A neutral Au vacancy in Ca2AuCu [P4/mmm] (32-atom cell, from the pure elements) was studied in r²SCAN+SOC, where its formation energy equals 1.64 eV.

A neutral Ag-on-W antisite defect (Ag_W) in cubic W₃Ag [Pm3̄m] (supercell size: 32 atoms, chemical potential limit: W-rich) was studied in PET-MAD-S 1.6 (machine-learned potential), where its formation energy equals -1.63 eV.

Within PET-OMat-S (machine-learned potential), a neutral N interstitial in TiNb3C3 [R3m] (28-atom cell, from the pure elements) is found to have a formation energy of -2.40 eV.

Within r2SCAN, a neutral C-on-N antisite defect (C_N) (site 2 of 3) in trigonal HfNb₅C₃N₃ [P3m1] (48-atom host supercell, chemical potentials taken from the elemental phases) is found to have a formation energy of 1.35 eV.

Within r2SCAN, neutral interstitial Li (Liᵢ) in orthorhombic TiHf₂NbO₈ [Cmmm] (24-atom host supercell, chemical potentials taken from the elemental phases) (remark: doubtful) is found to have a formation energy of -0.43 eV.

A neutral F vacancy (Vac_F) (next to 1 Ge and 1 V) in monoclinic Ge₂VF₈ [C2/m] (33-atom host supercell, chemical potentials taken from the elemental phases) was studied in HSE06+D3(BJ) (remark: doubtful: it includes the strain energy of another functional's geometry), where its formation energy equals 3.64 eV.

Within PET-MAD-S 1.6 (machine-learned potential), a neutral Cu vacancy (site 1 of 2) in AuCu3 [I4/mmm] (32-atom cell, Cu-rich) is found to have a formation energy of 0.94 eV.

Within HSE06, a neutral Ir-on-Al antisite defect (Ir_Al) in cubic Ir₇Al [Fm3̄m] (supercell size: 32 atoms, chemical potential limit: Al-rich) (remark: doubtful: it includes the strain energy of another functional's geometry) is found to have a formation energy of 2.57 eV.

Neutral interstitial C (Cᵢ) in tetragonal Zr₂AuAg [P4mm] (32-atom host supercell, chemical potentials taken from the elemental phases) was studied in PBEsol, where its formation energy equals 0.68 eV.

A neutral Y vacancy (6-fold site) in Y8BTe4S3 [R-3m] (32-atom cell, from the pure elements) was studied in PET-OMAD-S (machine-learned potential), where its formation energy equals 2.86 eV.

A neutral Nb vacancy (V_Nb) (site 2 of 3) in tetragonal ordered Ta₀.₃₇₅Nb₀.₆₂₅ [P4/mmm] (supercell size: 32 atoms, chemical potential limit: Nb-rich) was studied in r²SCAN+SOC (remark: doubtful: it includes the strain energy of another functional's geometry), where its formation energy equals 3.09 eV.

Within r2SCAN, a neutral Y vacancy (V_Y) (next to 3 Sc and 9 Y) in rhombohedral Y₃Sc₂ [R3̄m] (supercell size: 35 atoms, chemical potential limit: Y-rich) is found to have a formation energy of 1.79 eV.

Within LDA, a neutral W vacancy (Vac_W) in orthorhombic V₂WSi₆ [C222] (36-atom host supercell, chemical potentials taken from the elemental phases) (remark: doubtful: it includes the strain energy of another functional's geometry) is found to have a formation energy of 2.98 eV.

Within r2SCAN, a neutral Ge vacancy (V_Ge) in orthorhombic YIrGe [Pnma] (24-atom host supercell, chemical potentials taken from the elemental phases) is found to have a formation energy of 2.89 eV.

A neutral O vacancy (V_O) in tetragonal HfZrN₂O [I4mm] (25-atom host supercell, chemical potentials taken from the elemental phases) was studied in PBEsol, where its formation energy equals 6.39 eV.

A neutral Hf vacancy (8-fold site) in Hf2CoCu3Al2 [P3m1] (32-atom cell, from the pure elements) was studied in PBEsol, where its formation energy equals 3.63 eV.